Formula; Space group; Functional; Result
CaY2Sb2Te; Immm; DFT (r2SCAN); "G-modulus 35 GPa; modulus of elasticity 86 GPa"
La4Cu4O4SeS3; P4mm; DFT (r2SCAN); incompressibility 88 GPa
SbN; P213; r2SCAN+D4; "density 6.47 g/cc; energy above the lowest-energy combination of other phases 326 meV per atom"
CaLaTh2N4; P2/m; DFT (r2SCAN); "surface energy for the energetically favored orientation and termination 0.86 J/m^2; Φ (lowest-energy face, lowest-energy termination) 1.75 eV"